r²SCAN predicts that Ni4Pt7 (space group P-1) has a second-order elastic constant C24 of 3.8 GPa, a second-order elastic constant C25 of 5.7 GPa, a second-order elastic constant C26 of -19.2 GPa, a second-order elastic constant C34 of -17.5 GPa, a second-order elastic constant C35 of 5.4 GPa and a second-order elastic constant C36 of 24.3 GPa.
r²SCAN gives TiCu2Ga3 (space group Cmmm) a second-order elastic constant C11 of 204 GPa, a second-order elastic constant C12 of 94.9 GPa, a second-order elastic constant C13 of 80.4 GPa, a second-order elastic constant C22 of 183 GPa, a second-order elastic constant C23 of 89.1 GPa and a second-order elastic constant C33 of 212 GPa.
r²SCAN gives CuAu3Zn2 (space group Cmmm) a second-order elastic constant C11 of 203 GPa, a second-order elastic constant C12 of 84.1 GPa, a second-order elastic constant C13 of 144 GPa, a second-order elastic constant C22 of 203 GPa, a second-order elastic constant C23 of 142 GPa and a second-order elastic constant C33 of 145 GPa.
r²SCAN predicts that CuIrMg (space group Imma, orthorhombic) has a second-order elastic constant C44 of 81.2 GPa, a second-order elastic constant C55 of 84.8 GPa and a second-order elastic constant C66 of 47.9 GPa.
r²SCAN predicts that Ga2MgPd (space group Cmcm, orthorhombic) has a second-order elastic constant C11 of 131 GPa, a second-order elastic constant C12 of 67.4 GPa, a second-order elastic constant C13 of 95.6 GPa, a second-order elastic constant C22 of 151 GPa, a second-order elastic constant C23 of 71.3 GPa and a second-order elastic constant C33 of 103 GPa.
r²SCAN gives Pd3Ti2 (space group C2/m, monoclinic) a second-order elastic constant C46 of 8.3 GPa.
r²SCAN gives Ca3Ni6Sn5 (space group Immm, orthorhombic) a second-order elastic constant C44 of 40.0 GPa, a second-order elastic constant C55 of 60.4 GPa and a second-order elastic constant C66 of 33.9 GPa.
r²SCAN predicts that N4Sc2TiZr (space group P2/m, monoclinic) has a second-order elastic constant C46 of 6.3 GPa.
r²SCAN gives AsGa2Sc5 (space group Amm2, orthorhombic) a second-order elastic constant C44 of 73.6 GPa, a second-order elastic constant C55 of 56.7 GPa and a second-order elastic constant C66 of 59.7 GPa.
r²SCAN+rVV10 gives H4O4P2Sr (space group C2/c, monoclinic) a second-order elastic constant C44 of 30.7 GPa, a second-order elastic constant C55 of 8.3 GPa, a second-order elastic constant C66 of 16.4 GPa, a second-order elastic constant C15 of 1.4 GPa, a second-order elastic constant C25 of -5.0 GPa and a second-order elastic constant C35 of -0.4 GPa.
r²SCAN+rVV10 gives Bi14PdBr16 (space group P-1) a second-order elastic constant C44 of 7.1 GPa, a second-order elastic constant C55 of 6.2 GPa, a second-order elastic constant C66 of 6.3 GPa, a second-order elastic constant C14 of 0.1 GPa, a second-order elastic constant C15 of -0.7 GPa and a second-order elastic constant C16 of 0.8 GPa.
r²SCAN gives BaSr4Zn5 (space group P4/mmm, tetragonal) a second-order elastic constant C11 of 47.5 GPa, a second-order elastic constant C12 of 16.6 GPa, a second-order elastic constant C13 of 16.6 GPa, a second-order elastic constant C33 of 47.9 GPa, a second-order elastic constant C44 of 19.7 GPa and a second-order elastic constant C66 of 22.1 GPa.
r²SCAN gives Cr6Ge6Y (space group Amm2, orthorhombic) a second-order elastic constant C44 of 79.3 GPa, a second-order elastic constant C55 of 85.1 GPa and a second-order elastic constant C66 of 85.7 GPa.
r²SCAN predicts that Cr3Pd12Cu (space group P4/mmm) has a second-order elastic constant C11 of 213 GPa, a second-order elastic constant C12 of 148 GPa, a second-order elastic constant C13 of 150 GPa, a second-order elastic constant C33 of 210 GPa, a second-order elastic constant C44 of 82.2 GPa and a second-order elastic constant C66 of 75.5 GPa.
r²SCAN predicts that IrO6TiY (space group C2/c, monoclinic) has a second-order elastic constant C11 of 288 GPa, a second-order elastic constant C12 of 142 GPa, a second-order elastic constant C13 of 125 GPa, a second-order elastic constant C22 of 236 GPa, a second-order elastic constant C23 of 135 GPa and a second-order elastic constant C33 of 189 GPa.
r²SCAN predicts that SrFe3Si2 (space group P63/mmc) has a second-order elastic constant C11 of 204 GPa, a second-order elastic constant C12 of 83.0 GPa, a second-order elastic constant C13 of 28.6 GPa, a second-order elastic constant C33 of 157 GPa and a second-order elastic constant C44 of 51.5 GPa.